Simulation summary

With HSE06, we obtain for barium hafnium oxide (Ba₃HfO₅) (P3₁21, trigonal) an E_form of -3.00 eV atom⁻¹.
With r2SCAN, we obtain for Pd3B (P21/c) (no spin) an E_form of -0.26 eV atom⁻¹.
With r2SCAN, we obtain for bismuth nickel oxide (Bi₂Ni₂O₇) (Fd3̄m, cubic) an E_form of -0.96 eV atom⁻¹.
With vdW-DF3-opt2, we obtain for AsP (Pnma, orthorhombic) an E_form of 0.07 eV atom⁻¹.
Calculations on L21 AlMnCu₂ with PBEsol yield an E_form of -0.08 eV atom⁻¹.
With r2SCAN, we obtain for Zr5AgIn2 (I4/mcm) an E_form of -0.24 eV atom⁻¹.
With r2SCAN, we obtain for neodymium copper nickel oxide (NdCu₃Ni₄O₁₂) (R3̄, rhombohedral) an E_form of -1.20 eV atom⁻¹.
With r2SCAN, we obtain for rubidium iodate (RbIO₃) (R3m, rhombohedral) an E_form of -1.01 eV atom⁻¹.
Calculations on cadmium zinc oxide (CdZn₂O₃) (Cmc2₁, orthorhombic) with HSE06 yield an E_form of -1.37 eV atom⁻¹.
Calculations on silver chloride (Ag₃Cl₄) (R3̄m, rhombohedral) with r2SCAN+rVV10 yield an E_form of -0.61 eV atom⁻¹.
Calculations on YGeTe (P3̄m1, trigonal) with vdW-DF3-opt2 yield an E_form of -0.86 eV atom⁻¹.
With r2SCANh, we obtain for MgMoN2 (P63/mmc) an E_form of -1.06 eV atom⁻¹.
With r2SCAN, we obtain for molybdenum ruthenium boride (MoRuB₈) (Pmma, orthorhombic) an E_form of -0.19 eV atom⁻¹.
Calculations on cesium niobium oxide (CsNb₄O₁₀) (C2/m, monoclinic) with r2SCAN yield an E_form of -2.77 eV atom⁻¹.
With r2SCAN+rVV10, we obtain for bismuth zirconium nitride (Bi₂Zr₆N₅) (R3̄m, rhombohedral) an E_form of -1.60 eV atom⁻¹.
Calculations on In₇AsP₆ (I4̄m2, tetragonal) with r2SCAN+rVV10 yield an E_form of -0.35 eV atom⁻¹.
Calculations on Zn₂NiB₂F₁₄ (P3̄, trigonal) with r2SCAN+rVV10 yield an E_form of -2.58 eV atom⁻¹.
Calculations on MgFeGe2O6 (C2/c) with r2SCAN+U yield an E_form of -2.10 eV atom⁻¹.
Calculations on lead titanium oxide (Pb₃Ti₂O₇) (Pmm2, orthorhombic) with r2SCAN+rVV10 yield an E_form of -2.37 eV atom⁻¹.
With r2SCAN, we obtain for calcium lanthanum copper oxide (Ca₂LaCu₄O₈) (P2/c, monoclinic) an E_form of -1.91 eV atom⁻¹.
Calculations on lithium copper oxide (LiCuO₂) (C2/m, monoclinic) with r2SCAN+U yield an E_form of -1.24 eV atom⁻¹.
With r2SCAN, we obtain for nickel gallium silicide (NiGaSi) (P4/mbm, tetragonal) an E_form of -0.22 eV atom⁻¹.
With r2SCAN+rVV10, we obtain for NbMoTe3I (Pmmn) an E_form of -0.43 eV atom⁻¹.
Calculations on copper magnesium titanium oxide (Cu₂MgTiO₄) (C2/c, monoclinic) with r2SCAN yield an E_form of -2.20 eV atom⁻¹.